First-principles data

r²SCAN run on Si at the Σ13 (314̄0)[0001] symmetric tilt grain boundary in hcp Ru, one solute atom per 0.83 nm² (remark: this method missed its lab check) finished: segregation energy from a substitutional site in bulk Ru (negative if bound) (most stable site) = -1.45 eV